First-principles data

In2Bi [Fmmm] | r²SCAN+rVV10 | Vzz at the In nucleus 1.46 ×10²¹ V/m² | η of the EFG at In 0.59 | magnitude of CQ(In) 27.2 MHz | position of the highest-frequency peak in the indium NQR spectrum 4.41 MHz | Vzz at the Bi nucleus -24.8 ×10²¹ V/m² | η of the EFG at Bi 0.25
Nb6PtGe [Pm-3] | r²SCAN | Vzz at the Nb nucleus -7.14 ×10²¹ V/m² | η of the EFG at Nb 0.85 | magnitude of CQ(Nb) 55.3 MHz | position of the highest-frequency peak in the niobium NQR spectrum 8.65 MHz | Vzz at the Pt nucleus 0.00 ×10²¹ V/m² | Vzz at the Ge nucleus 0.00 ×10²¹ V/m²
CuCdPdO4 [Imma] | r²SCAN+U | Vzz at the Cu nucleus -14.6 ×10²¹ V/m² | η of the EFG at Cu 0.20 | magnitude of CQ(Cu) 77.8 MHz | position of the highest-frequency peak in the copper NQR spectrum 39.1 MHz | Vzz at the Cd nucleus -4.21 ×10²¹ V/m² | η of the EFG at Cd 0.55
VFe5Al2 [I4/mmm] | r²SCAN | Vzz at the V nucleus 1.02 ×10²¹ V/m² | η of the EFG at V 0.00 | magnitude of CQ(V) 1.29 MHz | position of the highest-frequency peak in the vanadium NQR spectrum 0.276 MHz | Vzz at the Al nucleus -1.27 ×10²¹ V/m² | η of the EFG at Al 0.00
MgPd3Al9 [C2/m] | r²SCAN | Vzz at the Mg nucleus 0.29 ×10²¹ V/m² | η of the EFG at Mg 0.27 | magnitude of CQ(Mg) 1.41 MHz | position of the highest-frequency peak in the magnesium NQR spectrum 0.418 MHz
BaTaSbO6 [P-31c] | r²SCAN | Vzz at the O nucleus 6.14 ×10²¹ V/m² | η of the EFG at O 0.23 | magnitude of CQ(O) 3.80 MHz | position of the highest-frequency peak in the oxygen NQR spectrum 1.13 MHz
KTlPaI6 [P-31c] | r²SCAN+rVV10 | Vzz at the I nucleus 14.8 ×10²¹ V/m² | η of the EFG at I 0.57 | magnitude of CQ(I) 246 MHz | position of the highest-frequency peak in the iodine NQR spectrum 69.7 MHz
CsTlRe2O8 [P-3m1] | r²SCAN+rVV10 | Vzz at the Re nucleus 2.30 ×10²¹ V/m² | η of the EFG at Re 0.00 | magnitude of CQ(Re) 108 MHz | position of the highest-frequency peak in the rhenium NQR spectrum 32.4 MHz